Simulation summary

intermetallic HfAuIn [P$\bar{6}$m2, no. 187], (11$\bar{2}$0) surface, 4.7 Å film by DFT (PBEsol) → calculated band gap 0.00 eV
magnesium lanthanum nickel germanide (MgLa$_{2}$Ni$_{4}$Ge$_{3}$) [P$\bar{4}$m2, no. 115], neutral Ni-on-La antisite defect (Ni$_{\mathrm{La}}$), 30-atom cell by r2SCAN meta-GGA → average outward breathing displacement of the defect's nearest neighbours -0.054 Å, max. displacement of host atoms 0.285 Å
lanthanum platinum palladium boride (LaPt$_{3}$PdB) [P$\bar{3}$1m, no. 162], neutral Pt-on-B antisite defect (Pt$_{\mathrm{B}}$), 36-atom cell, from the pure elements by DFT (PBEsol) → ΔE$_{f}$ 3.33 eV
W$_{4}$S$_{4}$Te$_{3}$Se [Cm, no. 8] by r2SCAN+D3(BJ) → ΔE$_{mix}$ vs. P$\bar{6}$m2 WSSe and P$\bar{6}$m2 WSTe 1.544 meV per atom
InAl$_{2}$P$_{2}$Sb [P3m1, no. 156], (11$\bar{2}$0) surface, 8.1 Å film by HSE06 hybrid DFT (remark: doubtful: it includes the strain energy of another functional's geometry) → surface energy per unit area 0.46 J m⁻²
intermetallic Ta$_{6}$Nb [R$\bar{3}$, no. 148], (10$\bar{1}$0) surface, 10.6 Å film by r2SCAN meta-GGA → E$_{vac}$ − E$_{F}$ 4.40 eV
intermetallic TaWMo$_{3}$ [I4mm, no. 107], Nb dopant on a W site (Nb$_{\mathrm{W}}$), 1 in 5 by r2SCAN+SOC → near-Fermi-level density of states (DOS, window half-width ≈ 0.4 eV) 0.403 states/eV per atom
yttrium ruthenium gallium boride (YRu$_{2}$Ga$_{2}$B) [P4/mmm, no. 123] by HSE06 hybrid DFT → near-Fermi-level density of states (DOS, window half-width ≈ 0.4 eV) 0.260 states/eV per atom